Formula; Space group; System; Method; Remark; ²⁷Al Fermi contact coupling A_iso [MHz]; ²⁷Al anisotropic hyperfine constant b (A∥ = a + 2b) [MHz]
alpha-Al₂O₃; R3̄c; point defect Cuᵢ, charge +2, spin 1/2, about Ci symmetry, nucleus: Al with 6 O at 1.81 to 1.99 Å and 1 Cu at 2.25 Å, 2.25 Å from the atom with the most spin, mean of 2 alike; DD-PBE0 on HSE06 geometries; the isotropic part lacks core polarization; -5.68; 0.97
wurtzite AlN; P6₃mc; point defect v_Al, charge 0, spin 3/2, about C3v symmetry, nucleus: Al with 4 N at 1.86 to 1.89 Å, 1.86 Å from the atom with the most spin, mean of 6 alike; HSE06; the isotropic part lacks core polarization; -8.39; 0.39